## o-HfO2 in Pca2_1, orthorhombic, La_Hf-F_O complex, charge +1, spin 1/2, on the O site with 3 Hf at a mean 2.10 Å, about C1 symmetry, nucleus: O with 1 O at 2.07 Å, 2 Hf at 2.09 to 2.10 Å and 1 La at 2.31 Å, with the most spin
PBEsol on HSE06 geometries results
remark: a lower, rearranged state exists; the electron may be partly the host's own
¹⁷O isotropic hyperfine coupling constant: -38.3 MHz
electron–nuclear dipolar coupling constant T for ¹⁷O (A∥ = A_iso + 2T): -68.9 MHz
nuclear quadrupole coupling constant of ¹⁷O: -6.61 MHz
net unpaired spin inside the atomic Voronoi polyhedron: 0.429 electrons

## α-Al2O3 in R-3c, interstitial Ir, charge +2, spin 1/2, about Ci symmetry, nucleus: O with 4 Al at 1.90 to 2.15 Å and 1 Ir at 2.03 Å, 2.03 Å from the atom with the most spin, mean of 4 alike
r2SCAN on HSE06 geometries results
remark: in a test radical the isotropic part was over 25% off the all-electron value
¹⁷O isotropic hyperfine coupling constant: -4.01 MHz
electron–nuclear dipolar coupling constant T for ¹⁷O (A∥ = A_iso + 2T): -1.52 MHz

## monoclinic ZrO2 in P2_1/c, monoclinic, Co_Zr, charge -2, spin 3/2, about C1 symmetry, nucleus: O with 2 Zr at 1.99 to 2.01 Å and 1 Co at 2.16 Å, 2.16 Å from the atom with the most spin
PBEsol on HSE06 geometries results
¹⁷O isotropic hyperfine coupling constant: -11.2 MHz
electron–nuclear dipolar coupling constant T for ¹⁷O (A∥ = A_iso + 2T): -3.52 MHz
nuclear quadrupole coupling constant of ¹⁷O: -0.70 MHz
net unpaired spin inside the atomic Voronoi polyhedron: 0.064 electrons

## ordered Hf0.5Zr0.5O2 in Pc, monoclinic, Ta_Hf-Al_Zr complex, polar orthorhombic phase, Hf and Zr in alternate (001) planes, charge -1, spin 1/2, about C1 symmetry, nucleus: O with 1 Ta at 2.01 Å, 1 Zr at 2.14 Å and 1 Hf at 2.16 Å, 2.01 Å from the atom with the most spin
PBEsol on HSE06 geometries results
¹⁷O isotropic hyperfine coupling constant: 3.57 MHz
electron–nuclear dipolar coupling constant T for ¹⁷O (A∥ = A_iso + 2T): -2.15 MHz
nuclear quadrupole coupling constant of ¹⁷O: 1.72 MHz
net unpaired spin inside the atomic Voronoi polyhedron: 0.027 electrons

## argutite (GeO2), N_O-F_O complex, charge +1, spin 1/2, about C2v symmetry, nucleus: O with 3 Ge at 1.81 to 1.91 Å, 2.94 Å from the atom with the most spin, mean of 2 alike
r2SCAN on HSE06 geometries results
remark: in a test radical the isotropic part was over 25% off the all-electron value
¹⁷O isotropic hyperfine coupling constant: 1.79 MHz
electron–nuclear dipolar coupling constant T for ¹⁷O (A∥ = A_iso + 2T): -0.18 MHz

## beta-Ga2O3 in C2/m, monoclinic, Li_Ga-Hf_Ga complex, charge +1, spin 1, on the Ga site with 4 O at a mean 1.84 Å and the Ga site with 6 O at a mean 2.00 Å, about C1 symmetry, nucleus: O with 2 Ga at 1.89 to 2.01 Å and 1 Li at 1.93 Å, 2.99 Å from the atom with the most spin
PBEsol on HSE06 geometries results
¹⁷O isotropic hyperfine coupling constant: -15.4 MHz
electron–nuclear dipolar coupling constant T for ¹⁷O (A∥ = A_iso + 2T): -47.7 MHz
nuclear quadrupole coupling constant of ¹⁷O: -7.95 MHz
net unpaired spin inside the atomic Voronoi polyhedron: 0.639 electrons

## ZnO, Sn_Zn-Cu_Zn complex, charge +2, spin 1/2, about C1 symmetry, nucleus: O with 4 Zn at 1.96 to 1.98 Å, 4.88 Å from the atom with the most spin
r2SCAN on HSE06 geometries results
remark: in a test radical the isotropic part was over 25% off the all-electron value
¹⁷O isotropic hyperfine coupling constant: -2.43 MHz
electron–nuclear dipolar coupling constant T for ¹⁷O (A∥ = A_iso + 2T): -1.38 MHz

## alpha-quartz SiO2, Ir_i, charge 0, spin 1/2, about C1 symmetry, nucleus: O with 2 Si at 1.61 to 1.63 Å, 2.91 Å from the atom with the most spin
r2SCAN on HSE06 geometries results
remark: in a test radical the isotropic part was over 25% off the all-electron value
¹⁷O isotropic hyperfine coupling constant: -7.85 MHz
electron–nuclear dipolar coupling constant T for ¹⁷O (A∥ = A_iso + 2T): -2.57 MHz